Q: What does LDA on r²SCAN+rVV10 geometries give for a freestanding HfO2 membrane with (101) faces and 8 cation layers, derived from the monoclinic P21/c polymorph (41 Å² surface cell, 2 H2O added to each of the top and bottom faces) (remark: not checked against measurements)?
A: The energy with respect to the bulk monoclinic (P21/c) phase and isolated H2O at 0 K is 78.0 meV per cation.

Q: What does r²SCAN+rVV10 give for a free-standing (010) film of 8 cation layers cut from polar orthorhombic (Pca21) ZrO2 (polar axis c, with 2 H2O taken up on each face per 27 Å² cell) (remark: not checked against measurements)?
A: The energy with respect to the bulk monoclinic (P21/c) phase and isolated H2O at 0 K is 8.5 meV per cation and the bulk energy of the parent phase with respect to monoclinic P21/c bulk is 34.8 meV per cation.

Task: estimate the r²SCAN on r²SCAN+rVV10 geometries result for a free-standing (100) slab of antipolar orthorhombic (Pbca) Hf0.5Zr0.5O2 with 6 cation layers (orientation given in the axes of a 10.0 × 5.2 × 5.1 Å cell, Hf planes alternating with Zr planes, 1 H2O per surface, in-plane cell area 27 Å²) (remark: not checked against measurements).
Answer: energy with respect to the bulk monoclinic (P21/c) phase and isolated H2O at 0 K 273.8 meV per cation and bulk energy of the parent phase with respect to monoclinic P21/c bulk 40.9 meV per cation